With HSE06, we obtain for neutral O in an interstitial position (O<sub>i</sub>) in orthorhombic AlGa<sub>5</sub>N<sub>6</sub> (space group Pmm2) (48-atom cell) a largest shift of a host atom of 0.600 Å.
With HSE06+D3, we obtain for monoclinic In<sub>4</sub>SSe<sub>3</sub> (space group P2/m) a computed band gap of 1.41 eV.
With HSE06, we obtain for monoclinic Ca<sub>2</sub>In<sub>7</sub>La<sub>4</sub>SnSr<sub>2</sub> (space group Cm) (close pair) (remark: doubtful: it includes the strain energy of another functional's geometry) an interaction energy of the pair (negative for attraction) of 0.062 eV.
Calculations on In2PSb (space group C2) with PBEsol yield an elastic Debye temperature of 229.3 K.
Calculations on P substituting for N in CaHfN2 (space group R-3m) (1 in 14) with HSE06 yield a computed widest gap near the Fermi level of 1.206 eV and a computed gap between filled and empty levels of 1.206 eV.
With r²SCAN, we obtain for rhombohedral Si<sub>2</sub>Sn<sub>2</sub>Ti<sub>6</sub>Zr (space group R3m) a formation energy of -0.50 eV per atom.
Calculations on orthorhombic La<sub>2</sub>Pd<sub>3</sub>Si<sub>3</sub> (space group Pmmn) with PBEsol yield a density of states within about 0.4 eV of the Fermi level of 0.608 states/eV per atom.
Calculations on the tetragonal AgAs<sub>2</sub>PdSr(100) surface (space group P4/nmm) (4.4 Å film) with r²SCAN yield a computed band gap of 0.00 eV.
With r2SCAN+D3(BJ), we obtain for a sheet of Zr2PS2 (space group R-3m) (2 layers) a cleavage energy of 0.41 J/m².
With MS1, we obtain for a sheet of Bi4Sb2SeTe8 an ionization potential of 5.24 eV.
Calculations on monoclinic As<sub>2</sub>Cs<sub>2</sub>Li<sub>3</sub>Na (space group Pm) with vdW-DF3-opt1 yield a computed widest gap near the Fermi level of 0.589 eV and a computed gap between filled and empty levels of 0.589 eV.
With PBEsol, we obtain for Ta at the Nb position (Ta<sub>Nb</sub>) (site 2 of 2) in monoclinic C<sub>7</sub>Nb<sub>2</sub>Si<sub>3</sub>Ti<sub>2</sub> (space group Cm) (1 in 6) a substitution energy of -0.19 eV.
With PBEsol, we obtain for a (110) film of RhPt2Al3 (about 8 Å thick, with Ru for the outermost Al) a mean distance to the nearest neighbour of 2.508 Å, a height between the outermost atoms of 6.855 Å and a distance from a replaced site to the nearest atom of the rest of the film of 2.482 Å.
Calculations on V3Cr2 (space group I4/mmm) with r2SCAN+rVV10 yield a density of states within about 0.4 eV of the Fermi level of 1.165 states/eV per atom.
Calculations on D019 Ir<sub>3</sub>Mo with optB86b-vdW yield a computed band gap of 0.00 eV.
Calculations on In at the Cd position (In<sub>Cd</sub>) (site 1 of 4) in triclinic Cd<sub>4</sub>HgS<sub>4</sub>Se (space group P1) (1 in 12) with TASK yield a computed widest gap near the Fermi level of 1.570 eV and a computed gap between filled and empty levels of 0.000 eV.